First-principles data

DFT-PBEsol run on Li2Sc2Ti3RuO12 (P1) (remark: doubtful: the cell and its end members may not have kept one structure) finished: mixing enthalpy with respect to Pmc21 LiScTi2O6 and Pmc21 LiScRu2O6 = 21.55 meV per atom